We ran M11 on Cu2SiSe3 (P2_1/c) ((001) plane strained biaxially by -0.75%) and found that its computed minimum vertical band gap is 6.720 eV.

We ran DFT-r2SCAN on Hf7W6O30 (P3) (remark: doubtful: the result may have an error that comes from the set-up or the analysis) and found that its mean first-shell distance at the Hf site is 2.056 Å.

When KNi2S2 (I4/mmm) is calculated with DFT-PBEsol, the density of electronic states g(E) within roughly 0.2 eV on either side of the Fermi level is 1.122 states/eV per atom.

We ran DFT-PBEsol on ZrFe4Al8 (I4/mmm) (pressure: 5 GPa) and found that its elastic constant C13 is 74.26 GPa, its elastic constant C33 is 346.8 GPa, its elastic constant C44 is 87.71 GPa, its largest on-site spin moment is 1.233 Bohr magnetons, its Poisson's ratio νH in the Hill approximation is 0.233 and its longitudinal sound speed in the polycrystalline material is 7.801 km s⁻¹.

We ran mBEEF on C5FeO5 (C2/c) (remark: doubtful) and found that its directionally averaged hole effective mass (harmonic mean) is 7.332 mₑ.

When NbW2Pt2Al4 (C222) (pressure: 4 GPa) is calculated with DFT-HSE06, the mean atomic volume is 15.1 Å^3/atom.

When YbAg2 (Fd-3m) is calculated with DFT-PBEsol, the lowest q = 0 optical phonon frequency ν_opt (minus sign if imaginary) is 59.21 cm⁻¹.

We ran DFT-r2SCAN on V3MnIr4 (Cmmm) (remark: doubtful) and found that its net magnetic moment μ is 0.06 Bohr magnetons per atom.